First-principles data

When a neutral In vacancy (site 4 of 4) in In4GaAl2N7 (Cm) (28-atom cell, from the pure elements) is calculated with HSE, the formation energy E_f is 6.06 eV.

We ran r²SCAN on a neutral vacant Al site (site 2 of 2) in Sr₃LaTaAl₃O₁₂ (Amm2, orthorhombic) (40-atom host supercell, chemical potentials taken from the elemental phases) and found that its formation energy E_f is 14.03 eV.

When a neutral vacant P site in a sheet of ZnPS₃ (30-atom host supercell, chemical potentials taken from the elemental phases) is calculated with MACE-MPA-0+D3(BJ) (machine-learned potential), the formation energy E_f is 1.48 eV.

When a neutral vacant O site in CrSnO₂ (R3̄m, rhombohedral) (28-atom host supercell, chemical potentials taken from the elemental phases) is calculated with HSE (remark: doubtful: it includes the strain energy of another functional's geometry), the formation energy E_f is 4.58 eV.

When a neutral Rb interstitial in Rb2ZnGe (Cmcm) (32-atom cell, from the pure elements) is calculated with GGA-PBEsol, the formation energy E_f is 1.78 eV.

When a neutral Sb vacancy in BaPd2SnSb (P4/nmm) (30-atom cell, from the pure elements) is calculated with r²SCAN (remark: doubtful), the formation energy E_f is 2.22 eV.

We ran GGA-PBEsol on neutral antisite Cu on the S sublattice in KCuS (P6₃/mmc, hexagonal) (24-atom host supercell, chemical potentials taken from the elemental phases) and found that its formation energy E_f is 4.39 eV.

We ran r²SCAN on a neutral Co vacancy in Ta2CoAl3 (R-3m) (24-atom cell, from the pure elements) and found that its formation energy E_f is 2.01 eV.

We ran GGA-PBEsol on a neutral vacant Au site in Ni₃Au₂CuSn₆ (P3̄m1, trigonal) (36-atom host supercell, chemical potentials taken from the elemental phases) and found that its formation energy E_f is 1.15 eV.

When a neutral Li interstitial in K₂LiSb (Cmcm, orthorhombic) (32-atom host supercell, chemical potentials taken from the elemental phases) is calculated with r²SCAN+rVV10, the formation energy E_f is 0.98 eV.

When a neutral Si vacancy (site 2 of 4) in Ti5Nb5Si6 (Cm) (48-atom cell, from the pure elements) is calculated with LDA (remark: doubtful: it includes the strain energy of another functional's geometry), the formation energy E_f is 4.01 eV.

We ran HSE on a neutral vacant N site (site 4 of 7) in Hf₂Zr₄TiN₇ (Cm, monoclinic) (42-atom host supercell, chemical potentials taken from the elemental phases) (remark: doubtful: it includes the strain energy of another functional's geometry) and found that its formation energy E_f is 2.82 eV.